DFT results

When boron substituting for silicon (B_Si) in 4H-carborundum [P63mc] (4H polytype, hexagonal (h) Si site, charge -1, no free-carrier scattering, averaged over directions) is calculated with r²SCAN + T-matrix and Boltzmann transport (remark: this method missed its lab check on dopants that give free carriers; the defect's scattering is probably a little low), the κL at 300 K with 1 × 10¹⁷ defects/cm³ is 429 W m-1 K-1, the lattice component of the thermal conductivity at 300 K with 1 × 10¹⁸ defects per cm³ is 428 W m-1 K-1, the lattice thermal conductivity (LTC) with 1 × 10^19 defects/cm^3 at T = 300 K is 419 W m-1 K-1, the phonon thermal conductivity at 300 K and a defect density of 1 × 10²⁰ cm⁻³ is 363 W m-1 K-1 and the κph (T = 300 K, n_def = 1 × 10²¹ cm⁻³) is 218 W m-1 K-1.